DFT results

According to r²SCAN, calcium iron aluminum germanide (CaFeAlGe2) (P3m1, no. 156) has an E_form of -0.28 eV per atom.
At the r2SCAN+rVV10 level, Ni2SiTe4 (R-3m, no. 166) shows an E_form of -0.22 eV per atom.
At the r2SCAN+U level, VSiO3 (Cmcm) shows an E_form of -2.45 eV per atom.
According to r2SCAN+rVV10, Si3BP5 (P21, no. 4) has an E_form of -0.14 eV per atom.
According to r2SCAN+rVV10, LaYMn2As2Te2 (Pmm2) has an E_form of -1.20 eV per atom.
According to r²SCAN, CaRu2O4 (P21/c) (no spin) has an E_form of -1.62 eV per atom.
According to r²SCAN, Ti2TaVN6 (Ibca) (no spin) has an E_form of -1.24 eV per atom.
At the r²SCAN level, magnesium scandium sulfide (MgSc2S4) (C2/m, no. 12) shows an E_form of -2.03 eV per atom.